{"compound": "lone Na ad-atom on Cu(110)", "method": "r2SCAN+rVV10", "shortest interatomic distance to Cu at the top of the lowest hopping barrier [angstrom]": 2.74, "saddle-point height over the outermost atom of the clean surface, lowest-energy hopping path [angstrom]": 1.93, "q_Bader at the saddle point of the easiest hop [e]": 0.82, "magnitude of the adatom's Hirshfeld magnetic moment (spin only) at the easiest hop's transition state [μ_B]": 0.00}